First-principles data

When the (0001) surface of Li2AgP (space group P63/mmc) (11.5 Å film) is calculated with r²SCAN, the electron affinity is 2.04 eV.
When the neutral point defect Te_Se (site 1 of 3) in a sheet of InSb3Se3Te3 (20 atoms/cell) is calculated with optB88-vdW (remark: doubtful), the electron affinity is 5.00 eV.
We ran GGA-PBE on the (110) surface of LiGaS2 (space group I-42d) (10.0 Å film) and found that its electron affinity is 3.59 eV.
When the (010) face of SiGe (space group No. 40) (film thickness: 11.1 Å, termination: H) is calculated with r²SCAN, the electron affinity is 3.58 eV.